Calculated properties

At the r2SCAN meta-GGA level, ScHf$_{2}$VC$_{4}$ [P2/m] (-3% (010) biaxial strain) (remark: doubtful) shows an energy relative to the unstrained cell of 37.30 meV/atom.

According to PET-MAD-S 1.6 (machine-learned potential), Si [C2/m] (+3.6% biaxial strain parallel to (010), zero out-of-plane strain) has an energy relative to the unstrained cell of 33.43 meV/atom and a mean in-plane stress, positive in tension of 6.497 GPa.

According to MACE-MPA-0 (machine-learned potential), BaAl$_{4}$O$_{7}$ [C2/c] (under uniaxial strain of +3.6% in the [001] direction) has an energy relative to the unstrained cell of 8.695 meV/atom and a uniaxial stress, positive in tension of 5.427 GPa.

At the r2SCAN meta-GGA level, Re3Ir [Pm-3m] (+2% biaxial strain in the (001) plane) (remark: doubtful) shows an energy relative to the unstrained cell of 18.76 meV/atom.

At the SevenNet-l3i5 (machine-learned potential) level, KAgHgS2 [C2/m] (+3% biaxial strain in the (010) plane, other dimensions held) shows an energy relative to the unstrained cell of 6.186 meV/atom and a mean in-plane stress, positive in tension of 1.024 GPa.

According to DFT (PBEsol), PdSn$_{3}$ [Pmmn] (-0.5% (001) biaxial strain) has an energy relative to the unstrained cell of 0.343 meV/atom and a mean in-plane stress, positive in tension of -0.328 GPa.

According to DFT (PBEsol), RbInI$_{4}$O$_{12}$ [C2] (+1% (001) biaxial strain) has an energy relative to the unstrained cell of 0.256 meV/atom and a mean in-plane stress, positive in tension of 0.489 GPa.

According to PET-MAD-S 1.6 (machine-learned potential), RbReO$_{4}$ [I4$_{1}$/a] (+3% biaxial strain parallel to (100), zero out-of-plane strain) has an energy relative to the unstrained cell of 4.374 meV/atom and a mean in-plane stress, positive in tension of 1.166 GPa.

At the DFT (PBEsol) level, HgInAs [C2/m] (under uniaxial strain of +1.2% in the [001] direction) (remark: doubtful) shows an energy relative to the unstrained cell of 0.723 meV/atom.

According to Stillinger-Weber (force field), Cd$_{2}$HgZnS$_{4}$ [Pm] (-1.5% (001) biaxial strain) has an energy relative to the unstrained cell of 4.155 meV/atom and a mean in-plane stress, positive in tension of -1.880 GPa.

At the MACE-MPA-0 (machine-learned potential) level, Ga4As3Bi [P-43m] (+3% shear strain between [001] and [110]) shows an energy relative to the unstrained cell of 2.373 meV/atom and a shear stress of 0.970 GPa.

According to PET-OMat-S (machine-learned potential), Gd2NiZn3 [Pmm2] (+1.5% uniaxial strain along [010]) has an energy relative to the unstrained cell of 1.088 meV/atom and a uniaxial stress, positive in tension of 1.215 GPa.